Calculated properties

When an In atom (neighbours O at 2.05, 2.07, 2.13, 2.26, 2.27 and 2.45 Å; nearest metal Ga at 3.07 Å; 3.56 Å from the defect) at an O vacancy holding two H (charge +1; as two H on metals; the missing O was bonded to 3 In and 1 Zn; nearest metals In at 2.0 Å, Zn at 2.1 Å, In at 2.3 Å, In at 2.5 Å and Zn at 3.6 Å) in amorphous In-Ga-Zn oxide (In:Ga:Zn = 2:1:2) is calculated with LAK on r2SCAN geometries (remark: a learned potential made the glass; the structure isn't a minimum in HSE06; this form is never the stable one in HSE06), the site-projected s spin magnetisation (PAW sphere) is -0.002 electrons, the n_p↑ − n_p↓ within the atomic PAW sphere is -0.002 electrons and the d-orbital spin population in the atom's PAW sphere is 0.001 electrons. When CH3CHCHC adsorbed on Si-terminated ZrSi2(021) (axes c < a < b) is calculated with RPBE//rev-vdW-DF2 (remark: the same calculation in rev-vdW-DF2 missed its lab check), the formation energy w.r.t. CH4(g) + H2(g) is 4.72 eV. We ran r2SCAN+rVV10 on a bilayer of WSSe (Se-W-S from the bottom) on MoSe2 with its upper layer shifted 5/12 of the cell's long diagonal from AbA AbA stacking (sites lettered from the bottom, anions in capitals, strained to a common lattice, AbA BcB is at 1/3) (remark: not checked against measurements) and found that its total energy minus that of the AbA BcB stacking sequence is 7.55 meV per unit cell, its vertical separation between the closest atomic planes of neighboring layers is 3.357 Å and its ΔV (top vacuum − bottom vacuum) is -699.1 mV. When the reaction Ta(CH3OH)(NH2)* → Ta(NH2)* + CH3OH* on N-terminated ε-TaN(10-11) is calculated with RPBE//rev-vdW-DF2, the E_a from the adsorbed reactant is 0.65 eV. We ran r²SCAN on an O atom (bonded to 1 In, 1 Ga and 2 Zn; 3.37 Å from the defect) at an O vacancy (charge 0; the missing O was bonded to 2 Ga and 1 Zn; nearest metals Ga at 1.5 Å, Ga at 1.6 Å, Zn at 2.1 Å, Zn at 3.4 Å and Ga at 3.5 Å) in amorphous 1:2:1 indium-gallium-zinc oxide (remark: not checked against measurements; a learned potential made the glass; with the core hole its sign may differ) and found that its initial-state O 1s binding energy relative to the average for oxygen in the defect-free film is 0.17 eV and its initial-state contribution to the O 1s binding energy shift, referenced to the same atom with no defect present is 0.07 eV. When the reaction Mo(CO)6 → Mo(CO)5* + CO* at a full inhibitor layer of pyrrole (bound by pyrrole → C4H4N* + ½ H2; 4.6 per nm²) on bare Mo(110) (1.54 nm² cell, gas at 10 Pa) is calculated with transition-state theory on rev-vdW-DF2//r2SCAN+rVV10 (remark: not checked against measurements; a structure isn't fully relaxed; from a constrained structure, not a true saddle; the final products' energy is unknown; with estimated vibrations), the log10 of the site-normalised net rate (s⁻¹) at 150 °C, parallel reactions not considered is -42.8, the log10 of the site-normalised net rate (s⁻¹) at 250 °C, parallel reactions not considered is -35.4 and the log10 of the site-normalised net rate (s⁻¹) at 350 °C, parallel reactions not considered is -30.2. We ran r2SCAN+rVV10 on Sc-doped layered hexagonal GaN (16.7% of cation sites, layers held flat) (fully relaxed, single Ga40Sc8N48 SQS) and found that its crystal volume per cation-sublattice site is 22.75 Å3 and its c/a ratio is 1.364. When a Cl atom (in Cl3Hf; bonded to Hf; one of 3 alike) of the adsorbed product of the step Si-H* + HfCl4 → Si-HfCl3* + HCl on (100)-oriented Si0.5Ge0.5 in the 2×1 dimer reconstruction with one chemisorbed H at every dimer atom (surface concentration Γ = 0.82 nm⁻²) is calculated with HSE06 ΔSCF on r2SCAN+rVV10 geometries (remark: not checked against measurements; one random arrangement of the alloy; the product may have lower forms), the ΔBE(Cl 2p3/2) vs. Cl bonded to Hf in HfCl4(g) is -1.79 eV.